Computed values

Within DFT (r2SCAN), the (11-20) surface of TiMo2RuN4 (P-3m1) (4.3 Å film) (remark: doubtful: the average over energy may be far from the value at the Fermi level itself, and can even change the other way) is found to have a D(E) averaged from about 0.2 eV below to about 0.2 eV above EF of 0.551 states/eV per atom.

Within HSE06+D3(BJ), Ti2AsPSe8 (C2/m) (remark: doubtful: it includes the strain energy of another functional's geometry) is found to have a formation energy of -0.6 eV per atom.

Within r2SCAN+SOC, a (100) slab of InGa2P2Sb (Imm2) (8.1 Å film) is found to have a calculated VBM–CBM gap of 1.0 eV.

Within DFT (r2SCAN), a (111) slab of Cu2P (Fm-3m) (9.4 Å film) is found to have a work function Φ of 4.6 eV.